## Cu5 Ni1 Sc6 in Cmmm, No. 65
DFT-r2SCAN results
CIE 1976 lightness: 67
CIELAB a*: 6
colour coordinate b*: 8
CIE 1976 a,b chroma: 10

## Mg1 Zn1 Zr1 in I4mm, No. 107
DFT-r2SCAN results
CIE 1976 lightness: 76
CIELAB a*: 6
colour coordinate b*: -2
CIE 1976 a,b chroma: 6